Formula & System & Functional & Remark & Free energy of reaction (each gas at 1 bar, 25 °C) [eV] & Free energy of reaction (each gas at 1 bar, 400 °C) [eV] & Free energy of reaction (each gas at 1 bar, 900 °C) [eV] \\
\hline
a-La$_{2}$Si$_{2}$O$_{7}$ & reaction Si-O + H2S → Si-SH + H-O of one molecule with one Si-O bond, one site chosen for a low-lying TS, bond length 1.65 Å, attacked Si neighbors: 4 O, leaving O neighbors: 1 Si + 2 La, angles to the bond: 96°, 108° & r²SCAN+rVV10 & this method missed its lab check on reaction energies; a learned potential made the glass; other bonds change too; the search is unsure in glasses with a metal; the molecule falls apart with no barrier; the attacked bond doesn't fully break & 1.47 & 2.13 & 2.96 \\
a-GeSe$_{2}$ & reaction Ge-Se + H2S → Ge-SH + H-Se of one molecule with one Ge-Se bond, attack on Ge bonded to 4 Se, cleaving one 2.38 Å bond to Se that bridges 2 Ge at 81°, site chosen for low product energy & r²SCAN+rVV10 & this method missed its lab check on reaction energies; a learned potential made the glass & 0.29 & 0.84 & 1.52 \\